Calculated properties

crystal  symmetry  functional  remark  result
murdochite-type MnNi6O8  Fm-3m, cubic  HSE06  without scattering by spins  κ_lat (a axis, 300 K, HSE06 BTE) 14.75 W m-1 K-1; b-axis lattice thermal conductivity at 300 K (HSE06, phonon BTE) 14.75 W m-1 K-1; lattice part of the thermal conductivity parallel to c at 300 K (Boltzmann transport theory, HSE06 hybrid DFT) 14.75 W m-1 K-1; average lattice thermal conductivity without isotope scattering at 300 K from the Boltzmann transport equation using HSE06 15.00 W m-1 K-1; highest principal lattice thermal conductivity at 300 K from the Peierls–Boltzmann equation with the HSE06 hybrid functional 14.75 W m-1 K-1
kesterite-type Cu2MgSe4Sn  -  HSE06  -  κ_lat (a axis, 300 K, HSE06 BTE) 4.01 W m-1 K-1; b-axis lattice thermal conductivity at 300 K (HSE06, phonon BTE) 4.01 W m-1 K-1; lattice part of the thermal conductivity parallel to c at 300 K (Boltzmann transport theory, HSE06 hybrid DFT) 4.28 W m-1 K-1; Λ_50 at 300 K (phonon BTE, HSE06) 157.3 nm; average lattice thermal conductivity without isotope scattering at 300 K from the Boltzmann transport equation using HSE06 4.14 W m-1 K-1; Γ_4ph/Γ_total of heat-carrying modes (300 K, BTE, HSE06) 15.3 %
cubic Ga8Lu3Os3Sb  Pm-3m, cubic  HSE06  without scattering by electrons; metallic, and in good metals electrons carry most of the heat; the lattice part leaves out scattering by electrons, so may be too high  κ_lat (a axis, 300 K, HSE06 BTE) 2.71 W m-1 K-1; b-axis lattice thermal conductivity at 300 K (HSE06, phonon BTE) 2.71 W m-1 K-1; lattice part of the thermal conductivity parallel to c at 300 K (Boltzmann transport theory, HSE06 hybrid DFT) 2.71 W m-1 K-1; average lattice thermal conductivity without isotope scattering at 300 K from the Boltzmann transport equation using HSE06 2.72 W m-1 K-1; highest principal lattice thermal conductivity at 300 K from the Peierls–Boltzmann equation with the HSE06 hybrid functional 2.71 W m-1 K-1
SiAsN3  P21  HSE06  -  κ_lat (a axis, 300 K, HSE06 BTE) 66.74 W m-1 K-1; b-axis lattice thermal conductivity at 300 K (HSE06, phonon BTE) 71.59 W m-1 K-1; lattice part of the thermal conductivity parallel to c at 300 K (Boltzmann transport theory, HSE06 hybrid DFT) 63.73 W m-1 K-1; Λ_50 at 300 K (phonon BTE, HSE06) 310.3 nm; average lattice thermal conductivity without isotope scattering at 300 K from the Boltzmann transport equation using HSE06 65.90 W m-1 K-1; Γ_4ph/Γ_total of heat-carrying modes (300 K, BTE, HSE06) 4.4 %
melilite-type BeCa2O7Si2  -  HSE06  -  κ_lat (a axis, 300 K, HSE06 BTE) 3.61 W m-1 K-1; b-axis lattice thermal conductivity at 300 K (HSE06, phonon BTE) 3.61 W m-1 K-1; lattice part of the thermal conductivity parallel to c at 300 K (Boltzmann transport theory, HSE06 hybrid DFT) 2.80 W m-1 K-1; Λ_50 at 300 K (phonon BTE, HSE06) 16.6 nm; average lattice thermal conductivity without isotope scattering at 300 K from the Boltzmann transport equation using HSE06 3.37 W m-1 K-1; Γ_4ph/Γ_total of heat-carrying modes (300 K, BTE, HSE06) 18.8 %
trigonal O2SSc2  P-3m1, trigonal  HSE06  -  κ_lat (a axis, 300 K, HSE06 BTE) 15.99 W m-1 K-1; b-axis lattice thermal conductivity at 300 K (HSE06, phonon BTE) 15.99 W m-1 K-1; lattice part of the thermal conductivity parallel to c at 300 K (Boltzmann transport theory, HSE06 hybrid DFT) 10.95 W m-1 K-1; Λ_50 at 300 K (phonon BTE, HSE06) 22.5 nm; average lattice thermal conductivity without isotope scattering at 300 K from the Boltzmann transport equation using HSE06 14.41 W m-1 K-1; four-phonon contribution to the total scattering rate of heat-carrying phonons at 300 K (HSE06) 5 %
orthorhombic O5SrV2  Pmmn, orthorhombic  HSE06  without scattering by spins  κ_lat (a axis, 300 K, HSE06 BTE) 8.65 W m-1 K-1; b-axis lattice thermal conductivity at 300 K (HSE06, phonon BTE) 6.47 W m-1 K-1; lattice part of the thermal conductivity parallel to c at 300 K (Boltzmann transport theory, HSE06 hybrid DFT) 4.08 W m-1 K-1; average lattice thermal conductivity without isotope scattering at 300 K from the Boltzmann transport equation using HSE06 6.43 W m-1 K-1; highest principal lattice thermal conductivity at 300 K from the Peierls–Boltzmann equation with the HSE06 hybrid functional 8.65 W m-1 K-1
tetragonal HfNbO4  I41md, tetragonal  HSE06  without scattering by spins  κ_lat (a axis, 300 K, HSE06 BTE) 10.40 W m-1 K-1; b-axis lattice thermal conductivity at 300 K (HSE06, phonon BTE) 10.40 W m-1 K-1; lattice part of the thermal conductivity parallel to c at 300 K (Boltzmann transport theory, HSE06 hybrid DFT) 11.92 W m-1 K-1; average lattice thermal conductivity without isotope scattering at 300 K from the Boltzmann transport equation using HSE06 10.93 W m-1 K-1; highest principal lattice thermal conductivity at 300 K from the Peierls–Boltzmann equation with the HSE06 hybrid functional 11.92 W m-1 K-1
triclinic Cu3H2Mo2O10  P-1, triclinic  HSE06  without scattering by spins  κ_lat (a axis, 300 K, HSE06 BTE) 1.62 W m-1 K-1; b-axis lattice thermal conductivity at 300 K (HSE06, phonon BTE) 1.60 W m-1 K-1; lattice part of the thermal conductivity parallel to c at 300 K (Boltzmann transport theory, HSE06 hybrid DFT) 1.98 W m-1 K-1; average lattice thermal conductivity without isotope scattering at 300 K from the Boltzmann transport equation using HSE06 1.70 W m-1 K-1; highest principal lattice thermal conductivity at 300 K from the Peierls–Boltzmann equation with the HSE06 hybrid functional 2.24 W m-1 K-1
monoclinic AgCd2InS4  Cm, monoclinic  HSE06  -  κ_lat (a axis, 300 K, HSE06 BTE) 1.97 W m-1 K-1; b-axis lattice thermal conductivity at 300 K (HSE06, phonon BTE) 2.66 W m-1 K-1; lattice part of the thermal conductivity parallel to c at 300 K (Boltzmann transport theory, HSE06 hybrid DFT) 2.05 W m-1 K-1; Λ_50 at 300 K (phonon BTE, HSE06) 40.5 nm; average lattice thermal conductivity without isotope scattering at 300 K from the Boltzmann transport equation using HSE06 2.24 W m-1 K-1; four-phonon contribution to the total scattering rate of heat-carrying phonons at 300 K (HSE06) 29.6 %
AgAlSiTe4  I-4  HSE06  -  κ_lat (a axis, 300 K, HSE06 BTE) 2.24 W m-1 K-1; b-axis lattice thermal conductivity at 300 K (HSE06, phonon BTE) 2.24 W m-1 K-1; lattice part of the thermal conductivity parallel to c at 300 K (Boltzmann transport theory, HSE06 hybrid DFT) 2.42 W m-1 K-1; Λ_50 at 300 K (phonon BTE, HSE06) 84.4 nm; average lattice thermal conductivity without isotope scattering at 300 K from the Boltzmann transport equation using HSE06 2.33 W m-1 K-1; Γ_4ph/Γ_total of heat-carrying modes (300 K, BTE, HSE06) 11.1 %
monoclinic K2O4Zn3  C2/c, monoclinic  HSE06  -  κ_lat (a axis, 300 K, HSE06 BTE) 2.01 W m-1 K-1; b-axis lattice thermal conductivity at 300 K (HSE06, phonon BTE) 2.11 W m-1 K-1; lattice part of the thermal conductivity parallel to c at 300 K (Boltzmann transport theory, HSE06 hybrid DFT) 3.34 W m-1 K-1; Λ_50 at 300 K (phonon BTE, HSE06) 14.3 nm; average lattice thermal conductivity without isotope scattering at 300 K from the Boltzmann transport equation using HSE06 2.50 W m-1 K-1; Γ_4ph/Γ_total of heat-carrying modes (300 K, BTE, HSE06) 9.3 %
tetragonal ordered MgSe0.2S0.8  I4/mmm, tetragonal  HSE06  -  κ_lat (a axis, 300 K, HSE06 BTE) 7.81 W m-1 K-1; b-axis lattice thermal conductivity at 300 K (HSE06, phonon BTE) 7.81 W m-1 K-1; lattice part of the thermal conductivity parallel to c at 300 K (Boltzmann transport theory, HSE06 hybrid DFT) 5.33 W m-1 K-1; Λ_50 at 300 K (phonon BTE, HSE06) 33.3 nm; average lattice thermal conductivity without isotope scattering at 300 K from the Boltzmann transport equation using HSE06 7.12 W m-1 K-1; Γ_4ph/Γ_total of heat-carrying modes (300 K, BTE, HSE06) 13.8 %
monoclinic CaO6Sr2W  -  HSE06  -  κ_lat (a axis, 300 K, HSE06 BTE) 2.59 W m-1 K-1; b-axis lattice thermal conductivity at 300 K (HSE06, phonon BTE) 2.42 W m-1 K-1; lattice part of the thermal conductivity parallel to c at 300 K (Boltzmann transport theory, HSE06 hybrid DFT) 2.64 W m-1 K-1; Λ_50 at 300 K (phonon BTE, HSE06) 26.1 nm; average lattice thermal conductivity without isotope scattering at 300 K from the Boltzmann transport equation using HSE06 2.60 W m-1 K-1; Γ_4ph/Γ_total of heat-carrying modes (300 K, BTE, HSE06) 11.2 %
clinopyroxene MgGeO3  C2/c  HSE06  -  κ_lat (a axis, 300 K, HSE06 BTE) 9.12 W m-1 K-1; b-axis lattice thermal conductivity at 300 K (HSE06, phonon BTE) 8.28 W m-1 K-1; lattice part of the thermal conductivity parallel to c at 300 K (Boltzmann transport theory, HSE06 hybrid DFT) 14.21 W m-1 K-1; Λ_50 at 300 K (phonon BTE, HSE06) 65.8 nm; average lattice thermal conductivity without isotope scattering at 300 K from the Boltzmann transport equation using HSE06 11.12 W m-1 K-1; Γ_4ph/Γ_total of heat-carrying modes (300 K, BTE, HSE06) 3.8 %
orthorhombic SeSi  Cmc21, orthorhombic  HSE06+D3  -  κ_lat (a axis, 300 K, HSE06 BTE) 17.41 W m-1 K-1; b-axis lattice thermal conductivity at 300 K (HSE06, phonon BTE) 1.67 W m-1 K-1; lattice part of the thermal conductivity parallel to c at 300 K (Boltzmann transport theory, HSE06 hybrid DFT) 14.20 W m-1 K-1; Γ_4ph/Γ_total of heat-carrying modes (300 K, BTE, HSE06) 17.7 %; highest principal lattice thermal conductivity at 300 K from the Peierls–Boltzmann equation with the HSE06 hybrid functional 17.41 W m-1 K-1; Λ_50 at 300 K (phonon BTE, HSE06) 25.8 nm